Cr2(PO4)I (P21/c) / r2SCAN+U / enthalpy of formation -1.98 eV atom⁻¹
La$_2$Sc$_2$Si$_2$C (I4/mmm, tetragonal) / DFT (r2SCAN) / enthalpy of formation -0.85 eV atom⁻¹
Ce4RhBr5 (C2/m) / r2SCAN+U / enthalpy of formation -1.74 eV atom⁻¹
GdNi$_9$In$_2$ intermetallic (P4/mbm, tetragonal) / DFT (r2SCAN) / enthalpy of formation -0.21 eV atom⁻¹
Zr$_2$VPd intermetallic (P4/mmm, tetragonal) / DFT (r2SCAN) / enthalpy of formation -0.35 eV atom⁻¹
Cs$_2$KPu$_3$O$_{12}$ (cesium potassium plutonium oxide) (R-3m, rhombohedral) / DFT (r2SCAN) / enthalpy of formation -2.40 eV atom⁻¹
As$_3$P (Cmcm, orthorhombic) / DFT (r2SCAN) / enthalpy of formation 0.08 eV atom⁻¹
double hexagonal close-packed Ce / DFT (r2SCAN) / enthalpy of formation 0.07 eV atom⁻¹
Cs$_2$PbTa$_2$O$_7$ (cesium lead tantalum oxide) (Imm2, orthorhombic) / DFT (r2SCAN) / enthalpy of formation -2.57 eV atom⁻¹
YCuPb (P63mc) / DFT (r2SCAN) / enthalpy of formation -0.51 eV atom⁻¹
Ca$_2$Pt$_2$Ga intermetallic (Immm, orthorhombic) / DFT (r2SCAN) / enthalpy of formation -1.03 eV atom⁻¹
orthorhombic CuTa2O6 (Pmmm) / DFT (r2SCAN) / enthalpy of formation -2.57 eV atom⁻¹